Task: estimate the rev-vdW-DF2 result for the dissociation AlH2(acac)* → AlH2* + acac* on the Al/Rh-terminated RhAl(110) surface (acac: acetylacetonate) (remark: the barrier may be too low, as DFT didn't follow the whole path).
Answer: r(Al···O) of the scissile bond in the transition structure 2.98 angstrom, magnitude of the imaginary vibrational wavenumber at the saddle point, slab kept rigid 107 cm⁻¹, q_ads(TS), net Bader charge -0.75 e and ΔZPE‡ (forward) -0.10 eV